{"compound": "3C-SiC(001) (2×1), H-covered apart from the site", "system": "reaction C2H5* → H* + C2H4(g) (β-hydride elimination; the group's β H atom goes to the Si atom that bore the alkyl) at the two atoms of one dimer (Si-C2H5 and Si-H), 1.52 nm² surface cell", "method": "r2SCAN+rVV10", "remark": "other bonds change too", "length of the new H-Si bond in the product [Å]": 1.70}